Calculated properties

Hf2CaBaO6 (Pm) was studied in MACE-MPA-0 (machine-learned potential) (remark: doubtful), where its cell volume per atom equals 14.5 A^3/atom.
Within PET-MAD-S 1.6 (machine-learned potential), GaInPAs (P-4m2) is found to have a cell volume per atom of 24.2 A^3/atom.